DFT results

Q: What does DFT-r2SCAN give for SrLa$_{5}$F$_{17}$ (No. 1)?
A: The r2SCAN gap without the coupling is 6.97 eV.

Q: What does DFT-r2SCAN give for Rh$_{2}$PtSn$_{4}$ (No. 12)?
A: The permittivity at 633 nm (ε1) is -0.92 and the permittivity at 633 nm (ε2) is 21.

Task: estimate the DFT-r2SCAN result for Y$_{5}$Co$_{2}$Pd (No. 140).
Answer: field gradient Vzz (Co) 3.52 ×10²¹ V/m², field gradient's asymmetry (Co) 0.88, quadrupole coupling size (Co) 35.8 MHz, highest NQR line (Co) 7.03 MHz, field gradient Vzz (Pd) -5.79 ×10²¹ V/m² and field gradient's asymmetry (Pd) 0.52

Task: estimate the r2SCAN+rVV10 result for Ca$_{5}$PbBr$_{12}$ (No. 12).
Answer: hole mass (at 19° from a) 2.9 m_e, hole mass (along b) 3.2 m_e and hole mass (at 19° from the normal to the ab plane) 5.7 m_e

Task: estimate the r2SCAN+rVV10 result for C$_{12}$H$_{8}$Br$_{2}$MnN$_{4}$ (No. 58).
Answer: mean Bader basin volume (Mn) 11.4 Å³, mean Bader basin volume (C) 10.8 Å³, mean Bader basin volume (N) 19.1 Å³, mean Bader basin volume (H) 5.9 Å³ and mean Bader basin volume (Br) 35.2 Å³

Q: What does DFT-r2SCAN give for K$_{6}$Hg$_{3}$F$_{14}$ (No. 143)?
A: The magnetic moment is 0.09 μB per atom.

Q: What does DFT-r2SCAN give for La$_{4}$Ni$_{2}$Ag$_{3}$ (No. 10)?
A: The absorption of a small sphere in water (400 to 700 nm) is 22 μm²/μm³ and the absorption of a small sphere in water (700 to 1350 nm) is 5.9 μm²/μm³.

Task: estimate the r2SCAN+rVV10 result for RbPdTe (No. 12).
Answer: nearest neighbours (Pd–Te) 2.60 Å and nearest neighbours (Rb–Pd) 3.32 Å

Q: What does DFT-r2SCAN give for Ta2FeB2 (Cmmm)?
A: The mean interband ε2 from 800 to 2500 nm is 44.

Task: estimate the DFT-r2SCAN result for Y2Ni3PtGa4 (P-4m2).
Answer: mean Bader basin volume (Y) 15.2 Å³, mean Bader basin volume (Ni) 16.0 Å³, mean Bader basin volume (Pt) 23.1 Å³ and mean Bader basin volume (Ga) 15.7 Å³

Task: estimate the r2SCAN+rVV10 result for Tl$_{2}$MnZr$_{2}$Te$_{6}$ (No. 12).
Answer: magnetic moment 0.00 μB per atom

Q: What does DFT-r2SCAN give for NbW2Fe9 (R-3m)?
A: The mean Bader basin volume (Nb) is 15.2 Å³, the mean Bader basin volume (W) is 16.7 Å³ and the mean Bader basin volume (Fe) is 11.9 Å³.

Task: estimate the DFT-r2SCAN result for LaInAl$_{3}$ (No. 74).
Answer: nearest neighbours (Al–Al) 2.66 Å, nearest neighbours (In–Al) 2.88 Å and nearest neighbours (La–Al) 3.26 Å

Q: What does DFT-r2SCAN give for Ni$_{3}$Pt$_{2}$Ga$_{8}$ (No. 65)?
A: The nearest neighbours (Ni–Ga) is 2.46 Å and the nearest neighbours (Pt–Ga) is 2.51 Å.

Q: What does DFT-r2SCAN give for NbV$_{2}$Si$_{6}$ (No. 21)?
A: The elastic constant (C44) is 143 GPa, the elastic constant (C55) is 142 GPa and the elastic constant (C66) is 154 GPa.

Q: What does r2SCAN+rVV10 shifted to the HSE06 gap give for C14H8O3 (P21212)?
A: The onset of direct absorption at 1 per μm is 3.99 eV, the calculated onset above band gap is 0.12 eV, the onset of direct absorption at 10 per μm is 4.24 eV, the direct absorption at 589 nm is 0.00 per μm and the efficiency of an ideal solar cell 0.5 μm thick by direct absorption is 0.0 %.